Simulation summary

Formula & Symmetry & System & Method & Result \\
\hline
monoclinic AgO$_5$Se$_2$ & C2/c & T = 300 K & r²SCAN+rVV10 & lattice thermal conductivity κ$_L$ in the a direction 1.8 W/m·K; lattice thermal conductivity along the b axis 2.3 W/m·K; lattice thermal conductivity along the c axis 2.3 W/m·K \\
triclinic Mg$_2$O$_6$SnV & P1 & T = 600 K & r²SCAN+U & lattice thermal conductivity (k$_L$) 4.7 W/m·K; lattice thermal conductivity without isotope scattering 4.7 W/m·K; lattice thermal conductivity at a crystallite size of 100 nm 3.6 W/m·K; phononic thermal diffusivity 1.3 mm²/s; C$_V$ 3.63 MJ/(m³ K); anharmonic linewidth/frequency (heat-capacity-weighted, %) 3.5 \\
monoclinic FO$_4$PW & C2/c & T = 600 K & r²SCAN+U & lattice thermal conductivity κ$_L$ in the a direction 2.0 W/m·K; lattice thermal conductivity along the b axis 1.5 W/m·K; lattice thermal conductivity along the c axis 2.0 W/m·K \\
trigonal CN$_2$O$_2$V$_2$ & P-3m1 & T = 300 K & r²SCAN & lattice thermal conductivity κ$_L$ in the a direction 11 W/m·K; lattice thermal conductivity along the b axis 11 W/m·K; lattice thermal conductivity along the c axis 9.0 W/m·K \\
cristobalite-type boron arsenate & - & T = 300 K & r²SCAN & lattice thermal conductivity κ$_L$ in the a direction 41 W/m·K; lattice thermal conductivity along the b axis 41 W/m·K; lattice thermal conductivity along the c axis 34 W/m·K \\
tetragonal FPSrZn & P4/nmm & T = 300 K & r²SCAN & lattice thermal conductivity κ$_L$ in the a direction 6.8 W/m·K; lattice thermal conductivity along the b axis 6.8 W/m·K; lattice thermal conductivity along the c axis 4.5 W/m·K \\
MgCd2Se3 & Imm2 & at 300 K & r²SCAN+rVV10 & lattice thermal conductivity (k$_L$) 5.0 W/m·K; lattice thermal conductivity without isotope scattering 5.1 W/m·K; lattice thermal conductivity at a crystallite size of 100 nm 2.5 W/m·K; phononic thermal diffusivity 3.5 mm²/s; C$_V$ 1.43 MJ/(m³ K); anharmonic linewidth/frequency (heat-capacity-weighted, %) 1.8 \\
CaNi3(P2O7)2 & P21/c & at 600 K & r²SCAN+U & lattice thermal conductivity (k$_L$) 2.0 W/m·K; lattice thermal conductivity without isotope scattering 2.0 W/m·K; lattice thermal conductivity at a crystallite size of 100 nm 1.8 W/m·K; phononic thermal diffusivity 0.61 mm²/s; C$_V$ 3.25 MJ/(m³ K); anharmonic linewidth/frequency (heat-capacity-weighted, %) 4.0 \\
OsTe2 & Pnnm & at 300 K & r²SCAN & lattice thermal conductivity κ$_L$ in the a direction 27 W/m·K; lattice thermal conductivity along the b axis 24 W/m·K; lattice thermal conductivity along the c axis 39 W/m·K \\
monoclinic GeO$_6$Te$_2$ & P2$_1$/c & T = 300 K & r²SCAN & lattice thermal conductivity κ$_L$ in the a direction 11 W/m·K; lattice thermal conductivity along the b axis 4.6 W/m·K; lattice thermal conductivity along the c axis 7.3 W/m·K \\
tetragonal LaOPZn & P4/nmm & T = 600 K & r²SCAN & lattice thermal conductivity κ$_L$ in the a direction 4.8 W/m·K; lattice thermal conductivity along the b axis 4.8 W/m·K; lattice thermal conductivity along the c axis 1.8 W/m·K \\
Mg2CoF6 & R3 & at 600 K & r²SCAN+U & lattice thermal conductivity κ$_L$ in the a direction 3.1 W/m·K; lattice thermal conductivity along the b axis 3.1 W/m·K; lattice thermal conductivity along the c axis 3.0 W/m·K \\
trigonal AlCu$_2$O$_4$Sc & P-3m1 & T = 300 K & r²SCAN & lattice thermal conductivity (k$_L$) 18 W/m·K; lattice thermal conductivity without isotope scattering 18 W/m·K; lattice thermal conductivity at a crystallite size of 100 nm 11 W/m·K; phononic thermal diffusivity 6.5 mm²/s; C$_V$ 2.77 MJ/(m³ K); anharmonic linewidth/frequency (heat-capacity-weighted, %) 2.0 \\
delafossite-type CuNdO$_2$ & - & T = 300 K & r²SCAN & lattice thermal conductivity κ$_L$ in the a direction 6.7 W/m·K; lattice thermal conductivity along the b axis 6.7 W/m·K; lattice thermal conductivity along the c axis 6.3 W/m·K \\
rhombohedral Li$_8$O$_6$Pu & R-3 & T = 300 K & r²SCAN & lattice thermal conductivity κ$_L$ in the a direction 3.5 W/m·K; lattice thermal conductivity along the b axis 3.5 W/m·K; lattice thermal conductivity along the c axis 3.5 W/m·K \\
hexagonal Ba$_3$Cr$_2$MoO$_9$ & P6$_3$/mmc & T = 300 K & r²SCAN+U & lattice thermal conductivity κ$_L$ in the a direction 6.1 W/m·K; lattice thermal conductivity along the b axis 6.1 W/m·K; lattice thermal conductivity along the c axis 7.1 W/m·K \\